Simulation summary

Task: estimate the PBEsol on HSE06 geometries result for F on O's site in monoclinic ZrO2 in P21/c (charge 0, spin 1/2, on the O site with 3 Zr at a mean 2.09 Å, about C1 symmetry, nucleus: Zr with 7 O at 2.06 to 2.29 Å, 5.73 Å from the atom with the most spin) (remark: hardly checked against measurements for such a metal; much of the isotropic part may be the PAW potential's error; the isotropic part is numerically unsure by about 3 MHz; the orbital term is left out, and may be large; the isotropic part lacks core polarization).
Answer: isotropic component of the ⁹¹Zr hyperfine tensor -7.23 MHz

Q: What does DFT-HSE06 give for a vacancy of Hf next to a vacancy of O in HfZrO4 in Pc (polar orthorhombic phase, Hf and Zr in alternate (001) planes, charge -3, spin 1/2, on the O site with 2 Hf and 1 Zr at a mean 2.11 Å, about C1 symmetry, nucleus: Zr with 7 O at 2.04 to 2.28 Å, 3.55 Å from the atom with the most spin) (remark: hardly checked against measurements for such a metal; much of the isotropic part may be the PAW potential's error; the isotropic part is numerically unsure by about 3 MHz; the orbital term is left out, and may be large; the isotropic part lacks core polarization)?
A: The isotropic component of the ⁹¹Zr hyperfine tensor is -16.5 MHz.